First-principles data

| Formula | Symmetry | System | Theory | Maximum spin magnetic moment on a single atom [μ_B] |
|---|---|---|---|---|
| Be$_{4}$TeO$_{7}$ | F$\bar{4}$3m, no. 216 | neutral missing Te atom, 48-atom cell | DFT (PBE) | 0.505 |